Simulation summary

Sc6SnGeTe4 in #12
functional: HSE06
remark: doubtful: it includes the strain energy of another functional's geometry
energy of formation: -1.2 eV per atom

YSc4Mn5 in P4/mmm
functional: PET-OMat-S (machine-learned potential)
energy of formation: 0.1 eV per atom